At the r²SCAN+SOC level, CY in Cmcm shows a volume of 16.2 Å³/atom.

According to EAM (force field), AgMo in Pmma has a volume of 17.4 Å³/atom.